DFT results

- HgZn2SSe2 [Cm], neutral Zn-on-Hg antisite, 36-atom cell, from the pure elements: vdW-DF (remark: doubtful: it includes the strain energy of another functional's geometry) formation energy -1.43 eV
- RuRhAl12 [Amm2], neutral B interstitial, 28-atom cell, from the pure elements: DFT-PBEsol formation energy 1.21 eV
- ordered GaP0.625As0.375 [R3m, rhombohedral], neutral phosphorus vacancy (V_P) (site 4 of 5), 48-atom cell, chemical potentials of the pure elements: DFT (LDA) (remark: doubtful: it includes the strain energy of another functional's geometry) formation energy 3.66 eV
- InGa2Al2N5 [I4mm], neutral In vacancy, 50-atom cell, from the pure elements: vdW-DF2 (remark: doubtful: it includes the strain energy of another functional's geometry) formation energy 0.74 eV
- ordered Cd0.125Hg0.75Zn0.125Se [P-42m, tetragonal], neutral selenium antisite on the mercury site (Se_Hg) (site 3 of 3), 32-atom cell, chemical potentials of the pure elements: DFT-r2SCAN formation energy 1.85 eV
- Li2BaAs2 [I4/mmm], neutral Li vacancy, 45-atom cell, from the pure elements: MACE-MPA-0 (machine-learned potential) formation energy 1.48 eV
- Gd2Cl3 [C2/m], neutral Gd vacancy (5-fold site), 30-atom cell, Cl-rich: MACE-MPA-0 (machine-learned potential) formation energy -3.44 eV
- LaAgSeTe [P21/c, monoclinic], neutral tellurium antisite on the selenium site (Te_Se), 32-atom cell, chemical potentials of the pure elements: optB88-vdW (remark: doubtful: it includes the strain energy of another functional's geometry) formation energy 1.01 eV
- ordered Mg0.25Zn0.75S0.5Se0.5 [Pm, monoclinic], neutral magnesium antisite on the zinc site (Mg_Zn) (site 3 of 3), 32-atom cell, chemical potentials of the pure elements: DFT (LDA) (remark: doubtful: it includes the strain energy of another functional's geometry) formation energy -1.42 eV
- HfPtNi4 [F-43m, cubic], neutral nickel vacancy (V_Ni), 24-atom cell, chemical potentials of the pure elements: DFT-HSE06 (remark: doubtful: it includes the strain energy of another functional's geometry) formation energy 1.34 eV
- ZrIrRhIn [I-4m2, tetragonal], neutral rhodium antisite on the zirconium site (Rh_Zr), 32-atom cell, chemical potentials of the pure elements: BEEF-vdW (remark: doubtful: it includes the strain energy of another functional's geometry) formation energy 2.18 eV
- MnGa2S2Se2 [P1, triclinic], neutral selenium vacancy (V_Se) (site 1 of 2), 35-atom cell, chemical potentials of the pure elements: DFT-r2SCAN formation energy 2.84 eV